Computed values

Mo in Im-3m, no. 229, interstitial C paired with Ta substituting for Mo, 108 atoms in the defect-free supercell by PBEsol on rescaled r2SCAN geometries (remark: not checked against measurements) => binding energy of the lowest-energy configuration found (positive = attractive) 0.141 eV
Ru in P63/mmc, O-S pair (interstitial O and S on Ru's site), 96-site supercell, 4.13 Å apart, sharing 1 host neighbour, O beside 4 Ru by RPBE on rescaled r2SCAN geometries (remark: not checked against measurements; the interaction reaches far, so further shells and periodic images may matter) => binding energy (positive for attraction) 0.692 eV